Calculated properties

We ran transition-state theory on optB88-vdW//r2SCAN+rVV10 (no better than guessing on published processes) on the initial uptake of MoCl5 after the inhibitor trimethoxy(propyl)silane (100 Pa; a layer with a one-molecule gap in each cell wherever it stays) on pair of bare Cu(111) and, as its reference, amorphous SiO<sub>2</sub> with 4.1 OH/nm² (p<sub>precursor</sub> = 10 Pa) (remark: r2SCAN+rVV10 missed its lab check on sticking probabilities; first steps on ideal surfaces, not a film's selectivity; one patch of a glass that a learned potential made; the slab has a lower form; this approach missed its lab check on selectivity; uptake on Cu(111) may be too high; uptake on SiO2 may be too low) and found that its log10 of the Cu(111)/SiO<sub>2</sub> uptake rate ratio at 250 °C is 2.3, its log10 of the Cu(111)/SiO<sub>2</sub> uptake rate ratio at 400 °C is 2.9 and its log10 of the Cu(111)/SiO<sub>2</sub> uptake rate ratio at 550 °C is 0.3.